formula, system, theory, remark, change in the same atom's O 1s binding energy on introducing the defect [eV]
heterostructure of SiO2 on 4H-SiC with (1-100) substrate orientation, O atom (bonded to 1 H at 1.04 Å and 2 Si at 1.74 to 1.79 Å; bonded to the added H; 0.4 Å into the amorphous SiO2 from the interface) at interstitial H (charge +1; 1.3 Å into the amorphous SiO2 from the interface) in a stack, r2SCAN ΔSCF on HSE06 geometries, atoms' shifts narrowly missed their lab check; one small model of the interface, 2.84